Simulation summary

| Compound | Space group | System | Method | E_form [eV/atom] |
|---|---|---|---|---|
| orthorhombic Sn3SiC4 | Amm2, orthorhombic | Imm2 ordering | MACE-MPA-0 (machine-learned potential) | 0.53 |